How well do first-principles methods describe double perovskite Ba2DyNbO6?

### Lattice constant a
| source | value | notes |
|---|---|---|
| PBEsol | 8.413 Å | calculated |
| expt. | 8.453 Å | - |

### Density
| source | value | notes |
|---|---|---|
| r²SCANh | 6.91 g/cm³ | calculated |
| r2SCAN | 6.86 g/cm³ | calculated |
| expt. | 6.89 g/cm³ | - |